Task: estimate the r2SCAN result for orthorhombic BaZn2P2 in Pnma.
Answer: distance to the convex hull 0.0 meV atom⁻¹, crystal binding energy relative to isolated atoms 3.19 eV atom⁻¹ and D_calc 5.17 g cm⁻³